According to harmonic transition-state theory on r2SCAN+rVV10//rev-vdW-DF2, the reaction Mo(C6H6)2* → Mo(C6H6)* + C6H6* on Mo(110) precovered with 11.4 O per nm² (1.75 nm² cell) (remark: the same calculation in rev-vdW-DF2 missed its lab check on clean surfaces' barriers; the layer rearranges into a higher form than its reference, and a lower one may exist; the layer has a lower arrangement that the search missed; the path may rise further; only an estimate, as no saddle converged) has a log10 of the backward rate constant in s⁻¹ (300 °C, per site at unit coverages) of -2.5.
At the harmonic transition-state theory on optB88-vdW//rev-vdW-DF2 level, the dissociation of adsorbed Si2H6 into adsorbed SiH3SiH2 and adsorbed H on the Si-terminated (011) surface of PtSi (b < a < c setting) precovered with 15.8 Si per nm² (slab area 1.58 × 10⁻¹⁴ cm² per cell) (remark: the same calculation in rev-vdW-DF2 missed its lab check on clean surfaces' barriers; the surface itself rearranges; the layer rearranges into a lower form than its reference; an adsorbed state may be short-lived; the search may have missed a lower arrangement of the layer) shows a log10 of the backward rate constant in s⁻¹ (300 °C, per site at unit coverages) of -7.2.
At the harmonic transition-state theory on r2SCAN+rVV10//rev-vdW-DF2 level, Ni(PF3)2* → Ni(PF3)* + PF3* on Al-terminated Ni2Al3(10-11) (remark: the same calculation in rev-vdW-DF2 missed its lab check on barriers; an adsorbate has partly split) shows a log10 of the backward rate constant in s⁻¹ (300 °C, per site at unit coverages) of 0.6.
At the harmonic transition-state theory on RPBE//rev-vdW-DF2 level, the reaction Si3H8* → SiH3SiH2* + SiH3* on Si-terminated CoSi2(111) precovered with 3.6 CO per nm² (1.12 nm² cell) (remark: an adsorbed state may be short-lived) shows a log10 of the backward rate constant in s⁻¹ (300 °C, per site at unit coverages) of -2.8.
According to harmonic transition-state theory on r2SCAN+rVV10//rev-vdW-DF2, the reaction SiH3OC(CH3)(CHC(CH3)(O))* → SiH2OC(CH3)(CHC(CH3)(O))* + H* on Rh(100) (remark: the same calculation in rev-vdW-DF2 missed its lab check on barriers; it probably has a faster way to split; no saddle, as the path falls straight to the products; a reactant or product has no intact minimum; further bonds break past the saddle) has a log10 of the backward rate constant in s⁻¹ (300 °C, per site at unit coverages) of -12.6.
According to harmonic transition-state theory on r2SCAN+rVV10//rev-vdW-DF2, decomposition of surface-bound Ir(cyclo-CCHCHCHCH) to adsorbed Ir and adsorbed cyclo-CCHCHCHCH on iridium (100) (remark: the same calculation in rev-vdW-DF2 missed its lab check on barriers) has a log10 of the backward rate constant in s⁻¹ (300 °C, per site at unit coverages) of 10.0.
At the harmonic transition-state theory on r2SCAN+rVV10//rev-vdW-DF2 level, the reaction SiH3OC(CH3)(CHC(CH3)(O))* → acac* + SiH3* on Ru(10-11) (acac: acetylacetonate) (remark: the same calculation in rev-vdW-DF2 missed its lab check on barriers; the path may rise further; it probably has a faster way to split; only an estimate, as no saddle converged) shows a log10 of the backward rate constant in s⁻¹ (300 °C, per site at unit coverages) of -22.8 and a log10 of the reaction probability per collision from the gas (300 °C) of 0.0.
According to harmonic transition-state theory on r2SCAN+rVV10//rev-vdW-DF2, SiIN(CH3)2* dissociation to SiN(CH3)2* and I* on Mo/Si-terminated t-MoSi2(110) (remark: the same calculation in rev-vdW-DF2 missed its lab check on barriers; the saddle has no imaginary mode on a rigid slab) has a log10 of the backward rate constant in s⁻¹ (300 °C, per site at unit coverages) of 11.7.
According to harmonic transition-state theory on optB88-vdW//rev-vdW-DF2, the reaction Si3H8* → SiH3SiH2SiH2* + H* on Ni/Si-terminated NiSi(111) precovered with 1.3 iPr-amd per nm² (1.54 nm² cell, iPr-amd: N,N'-diisopropylacetamidinate) (remark: the same calculation in rev-vdW-DF2 missed its lab check on clean surfaces' barriers; getting through the layer probably has a higher barrier) has a log10 of the backward rate constant in s⁻¹ (300 °C, per site at unit coverages) of 2.6 and a log10 of the reaction probability per collision from the gas (300 °C, if the layer doesn't block it) of -0.9.
At the harmonic transition-state theory on RPBE//rev-vdW-DF2 level, the reaction Al(CH3)* + H* → Al* + CH4* on Al/Cu-terminated η2-CuAl(001) (axes b < c < a) shows a log10 of the backward rate constant in s⁻¹ (300 °C, per site at unit coverages) of -1.5.
At the harmonic transition-state theory on r2SCAN+rVV10//rev-vdW-DF2 level, SiH3Cl* → SiH2Cl* + H* on CoSi(100) (Co/Si-terminated) with 1.3 nm⁻² of preadsorbed N,N'-diisopropylacetamidinate (1.56 nm² cell, iPr-amd: N,N'-diisopropylacetamidinate) (remark: the same calculation in rev-vdW-DF2 missed its lab check on clean surfaces' barriers; the slab's lower magnetic state isn't used) shows a log10 of the backward rate constant in s⁻¹ (300 °C, per site at unit coverages) of 7.2 and a log10 of the reaction probability per collision from the gas (300 °C, if the layer doesn't block it) of 0.0.
At the harmonic transition-state theory on RPBE//rev-vdW-DF2 level, the reaction Mo((CH3)3CN)2(N(CH3)2)2* → Mo((CH3)3CN)(N(CH3)2)2* + (CH3)3CN* on Si-terminated Mo5Si3(110) shows a log10 of the backward rate constant in s⁻¹ (300 °C, per site at unit coverages) of -11.0 and a log10 of the reaction probability per collision from the gas (300 °C) of -34.2.
At the harmonic transition-state theory on rev-vdW-DF2 level, the reaction Ti(CH3)2Cp2* → Ti(CH3)Cp2* + CH3* on Si/Ti-terminated C54-TiSi2(131) (axes a < b < c) (remark: this method missed its lab check on barriers; an adsorbate's ring lies on the surface, and has nearly left its metal; the barrier may be too low, as DFT didn't follow the whole path) shows a log10 of the backward rate constant in s⁻¹ (300 °C, per site at unit coverages) of 0.0.
According to harmonic transition-state theory on optB88-vdW//rev-vdW-DF2, SiH3CH3* → SiH2CH3* + H* on Cl-precovered, Si-terminated tetragonal WSi2(112) (8.0 Cl/nm²) (slab area 1.24 × 10⁻¹⁴ cm² per cell) (remark: the same calculation in rev-vdW-DF2 missed its lab check on clean surfaces' barriers; the surface itself rearranges; the layer rearranges into a higher form than its reference, and a lower one may exist; the layer rearranges into a lower form than its reference; the layer has a lower arrangement that the search missed; counts from the reactant's rearranged layer; the top may be too high, as its layer is in a higher form than the reactant's; may include a further rebuilding of the surface) has a log10 of the backward rate constant in s⁻¹ (300 °C, per site at unit coverages) of -1.3.
At the harmonic transition-state theory on r2SCAN+rVV10//rev-vdW-DF2 level, the reaction Al(C2H5)2(hfac)* → Al(C2H5)2* + hfac* on Al/Cu-terminated θ-CuAl2(101) (hfac: hexafluoroacetylacetonate) (remark: the same calculation in rev-vdW-DF2 missed its lab check on barriers; the surface itself rearranges; the path may rise further; only an estimate, as no saddle converged) shows a log10 of the backward rate constant in s⁻¹ (300 °C, per site at unit coverages) of 8.3.
According to harmonic transition-state theory on r2SCAN+rVV10//rev-vdW-DF2, Hf(NH3)Br2* dissociation to Hf(NH3)Br* + Br* on the HfN(100) surface exposing both Hf and N (remark: the same calculation in rev-vdW-DF2 missed its lab check on barriers; a lower minimum than the products' lies just after the saddle) has a log10 of the backward rate constant in s⁻¹ (300 °C, per site at unit coverages) of 10.3.